crystal & case & functional & remark & oxygen-17 isotropic hyperfine coupling (HFC) [MHz] & oxygen-17 principal hyperfine parameter A of smallest magnitude [MHz] & intermediate-magnitude principal component of the oxygen-17 hyperfine interaction [MHz] & largest-magnitude principal value of the ¹⁷O hyperfine tensor [MHz] \\
\hline
underdense amorphous InGaZnO$_4$ of density 5.24 g/cm³ & O atom (neighbours Ga at 1.82 Å (which has 3 O), Zn at 1.86 Å (3 O), In at 2.26 Å (5 O); 2.61 Å from the defect) at an O vacancy (charge +1; the missing O was bonded to 2 Ga and 2 Zn; nearest metals Ga at 1.7 Å, Ga at 1.9 Å, Zn at 2.5 Å, Zn at 3.3 Å and Zn at 3.7 Å) & DFT-r2SCAN & not checked against measurements; a learned potential made the glass; this form is never the stable one in HSE06 & -35.1 & -23.5 & -23.8 & -57.9 \\